Ge on Si's site next to a vacancy of N in beta-Si3N4 in P63/m (on the N site with 3 Si neighbours at a mean 1.73 Å, net spin 1 μB at charge 0 and 0 μB at charge -1, in a metastable form at charge -1) was studied in r²SCAN (remark: such values missed their lab check), where its emission width at 0 K (electron capture at charge 0) equals 0.55 eV and its emission width at 0 K (hole capture at charge -1) equals 0.54 eV.
Within DD-r2SCAN, interstitial Ta in 4H-SiC in P63mc (net spin 1 μB at charge +2 and 0 μB at charge +1) (remark: such values missed their lab check) is found to have an emission width at 0 K (electron capture at charge +2) of 0.32 eV and an emission width at 0 K (hole capture at charge +1) of 0.32 eV.
Within DD-r2SCAN, a carbon interstitial in monoclinic hafnium oxide (M_tot = 1 μ_B at q = +3, M_tot = 0 μ_B at q = +2, metastable state at q = +2) (remark: one charge is never the lowest (negative U); the host also self-traps holes; such values missed their lab check) is found to have an emission width at 0 K (hole capture at charge +2) of 0.66 eV.
An arsenic-for-silicon substitution complexed with an oxygen-site vacancy in alpha-quartz silica (overall spin moment 1 μB when the defect charge is 0, 0 μB when it is -1) was studied in HSE06 (remark: such values missed their lab check), where its emission width at 0 K (electron capture at charge 0) equals 0.61 eV and its emission width at 0 K (hole capture at charge -1) equals 0.60 eV.
Ir on Ge's site in diamond-cubic Ge in Fd-3m (net spin 1 μB at charge 0 and 0 μB at charge -1) was studied in DD-r2SCAN (remark: the spin is unsure; such values missed their lab check), where its emission width at 0 K (hole capture at charge -1) equals 0.10 eV.
A tungsten interstitial in silicon-I (overall spin moment 1 μB when the defect charge is +1, 0 μB when it is 0) was studied in DD-r2SCAN (remark: such values missed their lab check), where its emission width at 0 K (electron capture at charge +1) equals 0.11 eV and its emission width at 0 K (hole capture at charge 0) equals 0.11 eV.
Within HISS, a gallium-site vacancy complexed with a nitrogen-site vacancy in wurtzite gallium nitride (overall spin moment 1 μB when the defect charge is +1, 0 μB when it is 0) (remark: such values missed their lab check) is found to have an emission width at 0 K (electron capture at charge +1) of 0.45 eV and an emission width at 0 K (hole capture at charge 0) of 0.43 eV.
Within HSE06, a manganese-for-hafnium substitution in ordered Hf₀.₅Zr₀.₅O₂ in Pc, No. 7 (overall spin moment 2 μB when the defect charge is +1, 3 μB when it is 0) (remark: the spin is unsure; may be a broken-symmetry spin state; such values missed their lab check) is found to have an emission width at 0 K (electron capture at charge +1) of 0.51 eV.
A silicon-site vacancy complexed with a fluorine interstitial in zincblende Si₀.₅Ge₀.₅ (chemically ordered alloy, total spin moment of 2 μ_B in the -1 charge state and 1 μ_B in the -2 charge state) was studied in DD-r2SCAN (remark: the same atoms are lower as another defect; the spin is unsure; such values missed their lab check), where its emission width at 0 K (hole capture at charge -2) equals 0.11 eV.